{"compound": "Ba2PdScO6", "space_group": "Fm-3m", "method": "r2SCAN meta-GGA", "Re εr at 633 nm wavelength": 6.6, "imaginary part of the dielectric constant at a wavelength of 633 nm": 1.2}
{"compound": "Zr2TiTe6", "space_group": "C2/m", "method": "r2SCAN+rVV10", "Re εr at 633 nm wavelength": 1.5, "imaginary part of the dielectric constant at a wavelength of 633 nm": 7.2}
{"compound": "ZrPd₆Pt₅ intermetallic", "space_group": "Immm", "method": "r2SCAN meta-GGA", "Re εr at 633 nm wavelength": -13, "imaginary part of the dielectric constant at a wavelength of 633 nm": 26}
{"compound": "Pt12Ga3Sb", "space_group": "P4/mmm", "method": "r2SCAN meta-GGA", "Re εr at 633 nm wavelength": 11, "imaginary part of the dielectric constant at a wavelength of 633 nm": 41}
{"compound": "La₆Zn₅In intermetallic", "space_group": "Cmmm", "method": "r2SCAN meta-GGA", "Re εr at 633 nm wavelength": -4.1, "imaginary part of the dielectric constant at a wavelength of 633 nm": 21}
{"compound": "calcium iridium indium nitride Ca₂IrInN", "space_group": "P4/mmm", "method": "r2SCAN meta-GGA", "Re εr at 633 nm wavelength": -10, "imaginary part of the dielectric constant at a wavelength of 633 nm": 14}
{"compound": "Ca3Zn3In", "space_group": "C2/m", "method": "r2SCAN meta-GGA", "Re εr at 633 nm wavelength": -11, "imaginary part of the dielectric constant at a wavelength of 633 nm": 11}
{"compound": "Zn", "space_group": "C2/m", "method": "r2SCAN meta-GGA", "Re εr at 633 nm wavelength": -13, "imaginary part of the dielectric constant at a wavelength of 633 nm": 57}
{"compound": "barium platinum antimonide BaPtSb₂", "space_group": "Cmcm", "method": "r2SCAN+rVV10", "Re εr at 633 nm wavelength": 1.2, "imaginary part of the dielectric constant at a wavelength of 633 nm": 15}
{"compound": "titanium vanadium nitride Ti₄VN₄", "space_group": "I4/m", "method": "r2SCAN meta-GGA", "Re εr at 633 nm wavelength": -7.5, "imaginary part of the dielectric constant at a wavelength of 633 nm": 22}
{"compound": "yttrium palladium telluride Y₅Pd₂Te₂", "space_group": "Cmce", "method": "r2SCAN+rVV10", "Re εr at 633 nm wavelength": -1.5, "imaginary part of the dielectric constant at a wavelength of 633 nm": 11}
{"compound": "ScZr₂Ag intermetallic", "space_group": "Pmma", "method": "r2SCAN meta-GGA", "Re εr at 633 nm wavelength": -2.9, "imaginary part of the dielectric constant at a wavelength of 633 nm": 24}
{"compound": "Y₂CoAu intermetallic", "space_group": "P4/mmm", "method": "r2SCAN meta-GGA", "Re εr at 633 nm wavelength": 1.4, "imaginary part of the dielectric constant at a wavelength of 633 nm": 12}
{"compound": "nickel cobalt sulfide Ni₃Co₃S₈", "space_group": "R-3m", "method": "r2SCAN meta-GGA", "Re εr at 633 nm wavelength": 4.4, "imaginary part of the dielectric constant at a wavelength of 633 nm": 20}
{"compound": "La₃Ni₄Zn₂ intermetallic", "space_group": "C2/m", "method": "r2SCAN meta-GGA", "Re εr at 633 nm wavelength": -0.46, "imaginary part of the dielectric constant at a wavelength of 633 nm": 20}
{"compound": "Sc4Ag3Ga", "space_group": "R-3m", "method": "r2SCAN meta-GGA", "Re εr at 633 nm wavelength": 0.45, "imaginary part of the dielectric constant at a wavelength of 633 nm": 11}
{"compound": "TiCu2Al3", "space_group": "Cmmm", "method": "r2SCAN meta-GGA", "Re εr at 633 nm wavelength": 4.4, "imaginary part of the dielectric constant at a wavelength of 633 nm": 19}
{"compound": "BaAg₂In intermetallic", "space_group": "P6₃/mmc", "method": "r2SCAN meta-GGA", "Re εr at 633 nm wavelength": -6.3, "imaginary part of the dielectric constant at a wavelength of 633 nm": 12}
{"compound": "La₂MgNi₂ intermetallic", "space_group": "Immm", "method": "r2SCAN meta-GGA", "Re εr at 633 nm wavelength": -3.4, "imaginary part of the dielectric constant at a wavelength of 633 nm": 20}
{"compound": "YTiPd₆ intermetallic", "space_group": "P4/mmm", "method": "r2SCAN meta-GGA", "Re εr at 633 nm wavelength": 1.5, "imaginary part of the dielectric constant at a wavelength of 633 nm": 43}
{"compound": "Hf₂ZrNi₂Pd₂P₄", "space_group": "Pm", "method": "r2SCAN meta-GGA", "Re εr at 633 nm wavelength": 7.8, "imaginary part of the dielectric constant at a wavelength of 633 nm": 22}
{"compound": "Ca2InGa", "space_group": "Fm-3m", "method": "r2SCAN meta-GGA", "Re εr at 633 nm wavelength": -13, "imaginary part of the dielectric constant at a wavelength of 633 nm": 11}
{"compound": "CaAuIn", "space_group": "Pnma", "method": "r2SCAN meta-GGA", "Re εr at 633 nm wavelength": 1.5, "imaginary part of the dielectric constant at a wavelength of 633 nm": 17}
{"compound": "LiIrGa2", "space_group": "Fm-3m", "method": "r2SCAN meta-GGA", "Re εr at 633 nm wavelength": -5.0, "imaginary part of the dielectric constant at a wavelength of 633 nm": 5.0}